With r²SCAN, we obtain for the Ru bicrystal boundary on (31-40) a specific grain-boundary energy of 1.94 J/m^2, an excess volume V_ex of 0.315 Å and a RA product of 0.714 fΩ m².